First-principles data

At the ωB97X-D3(BJ) level, the transition state for the gas-phase protolysis reaction AlF3 + HI → AlF2I + HF (reaction path with spin multiplicity 1) shows a d(H–F) of the forming bond of 1.30 Å and a Mayer bond order (MBO) of the H–F bond being formed of 0.28. At the ωB97X-D3(BJ) level, the transition state for the gas-phase protolysis reaction RuOF4 + N2H4 → RuO(NH2NH)F3 + HF (reaction path with spin multiplicity 1) shows a d(H–F) of the forming bond of 1.16 Å and a Mayer bond order (MBO) of the H–F bond being formed of 0.49. At the ωB97X-D3(BJ) level, the saddle point for MoF6 + Si(OH)(NH2)3 → Mo(OSi(NH2)3)F5 + HF on the gas-phase potential energy surface (singlet path; second reactant: a molecular model of a silanol on nitride; surface modeled: silicon nitride) shows a d(H–F) of the forming bond of 1.11 Å and a Mayer bond order (MBO) of the H–F bond being formed of 0.55. At the ωB97X-D3(BJ) level, the gas-phase protonolysis TS for TaF5 + CH3CH(CH3)OH → Ta(CH3CH(CH3)O)F4 + HF (reaction path with spin multiplicity 1) shows a d(H–F) of the forming bond of 1.05 Å and a Mayer bond order (MBO) of the H–F bond being formed of 0.65. According to ωB97X-D3(BJ), the gas-phase reaction HF + cyclo[OSiH2OSiH2] → HOSiH2OSiH2F (second reactant: a molecular model of a siloxane ring of two Si; surface modeled: silica) has a hydrogen–fluorine distance across the broken bond in the product of 2.79 Å, a H-F Mayer BO (cleaved bond, product) of 0.00, a H-O distance in the product (new bond) of 0.96 Å, a Mayer's bond order for the new hydrogen-oxygen bond in the reaction product of 0.94, a Si-F distance in the product (new bond) of 1.61 Å and a Mayer's bond order for the new silicon-fluorine bond in the reaction product of 1.06. At the ωB97X-D3(BJ) level, the transition state of the gas-phase silylation HfF4 + SiH4 → Hf(SiH3)F3 + HF (singlet path) shows a d(H–F) of the forming bond of 1.06 Å and a Mayer bond order (MBO) of the H–F bond being formed of 0.59. According to ωB97X-D3(BJ), the gas-phase adduct of RhF6 with HI preceding protonolysis to RhF5I and HF (quartet state) has a H-F bond distance (bond that forms during the reaction) of 2.61 Å and a hydrogen-fluorine bond order from Mayer analysis for the bond that the reaction forms of 0.00. According to ωB97X-D3(BJ), the encounter complex in the gas-phase silyl-transfer reaction between TaF5 and SiH2Cl2 yielding Ta(SiHCl2)F4 and HF (2S+1 = 1) has a H-F bond distance (bond that forms during the reaction) of 2.68 Å and a hydrogen-fluorine bond order from Mayer analysis for the bond that the reaction forms of 0.00.